DFT results

## InGaZnO4 [P2/m], (Sn_{In} + V_{Ga}) complex, Ga and Zn ordered in rows, charge -2, on the In site with 6 O at 2.17 to 2.23 Å, atom: O with 1 Ga at 1.81 Å and 2 Zn at 1.89 to 2.00 Å, 2.2 Å from the defect
PBEsol ΔSCF on r2SCAN geometries results
remark: such values missed their lab check
O 1s BE shift referenced to the same crystallographic site in the pristine host: -1.72 eV
O 1s BE shift referenced to the mean over O sites in the pristine host: -1.46 eV

## the reaction CH2CC* → CHCC* + H* on Si-terminated tetragonal MoSi2(112)
harmonic transition-state theory on rev-vdW-DF2 results
remark: this method missed its lab check on barriers
log10(k_1/s⁻¹), forward step, T = 200 °C: 4.8
log10(k_1/s⁻¹), forward step, T = 300 °C: 6.2
log10(k_1/s⁻¹), forward step, T = 400 °C: 7.3
log10(k_rev/s⁻¹) at 300 °C, per site at unit coverages: 1.9